r2SCAN+rVV10 predicts that cation-codoped polar orthorhombic Hf$_{0.5}$Zr$_{0.5}$O$_{2}$ containing Sc (9.38% of cation sites) and P (9.38% of cation sites) (fully relaxed, one Hf$_{13}$Zr$_{13}$Sc$_{3}$P$_{3}$O$_{64}$ special quasirandom structure (SQS), single-domain, x_1 along the long axis and x_3 along P, with P referenced to fluorite) has a clamped-ion piezoelectric coefficient e33 of 0.48 C m⁻², an ion-relaxation contribution to e33 of -0.81 C m⁻² and a C33 at fixed internal atomic coordinates of 427 GPa.
r2SCAN+rVV10 gives polar orthorhombic (Pca21) HfO2 with N on 3.12% of the anion sites and compensating vacancies on 1.56% of the O sites ((001) film at 0% biaxial strain, Hf32O61N2 cell, single domain, axis 1 the long one and 3 along the polarization as counted from fluorite) a clamped-ion piezoelectric coefficient e33 of 0.59 C m⁻², an ion-relaxation contribution to e33 of -1.69 C m⁻² and a C33 at fixed internal atomic coordinates of 456 GPa.